Calculated properties

O interstitial near the amorphous HfO2/amorphous In2O3 interface, 6.9 Å from interface 1 in a-In2O3, bonded to 2 O for q = +2 and to 4 In for q = -2; TASK (remark: one site in one model; the glass itself may hold the carrier; its depth differs with its charge; the same calculation in HSE06 missed its lab check); (+2/0) charge transition level above the VBM of amorphous In2O3 0.66 eV; (0/-2) charge transition level above the VBM of amorphous In2O3 0.76 eV